Simulation summary

G0W0 with the Bethe-Salpeter equation (from r2SCAN) gives OsYNaH6 (space group #216) a calculated optical gap by G0W0 and the Bethe-Salpeter equation of 3.78 eV, an energy of the lowest direct exciton by G0W0 and the Bethe-Salpeter equation of 3.83 eV and a calculated binding energy of the exciton that the optical gap counts of 0.60 eV. r2SCAN+rVV10 predicts that Ruddlesden-Popper Zr2Ba3S7 (space group #139) has a density-of-states mass of the electrons of 0.74 mₑ, an electron mass in the lightest direction of 0.20 mₑ, an electrons' distance to the next band at their edge of 0.07 eV, a density-of-states mass of the holes of 1.88 mₑ, a hole mass in the lightest direction of 0.74 mₑ and a hole mass in the heaviest direction of 1.56 mₑ. r2SCAN meta-GGA gives Mg2In (space group I41/amd) a volume of 22.4 Å³/atom. r2SCAN+rVV10 predicts that AlInCdTe4 (space group #82) has an electron effective mass of 0.20 m_e. HSE06 hybrid DFT gives InCsBr4 (space group #62) a calculated band gap of 4.19 eV. r2SCAN, of the electrons alone, at long wavelengths predicts that LuRb2CsF6 (space group #225) has a refractive index of 1.411 and a birefringence of 0.000. r2SCAN meta-GGA predicts that NaI2O4F3 (space group #12) has a density of 4.40 g/cm³, an energy above competing phases of 58 meV/atom and a cohesive energy of 2.88 eV/atom. r2SCAN meta-GGA predicts that Os2BeSi (space group Fm-3m) has a density of 14.74 g/cm³, a cohesive energy of 6.48 eV/atom and a states at Fermi level of 0.505 per eV per atom.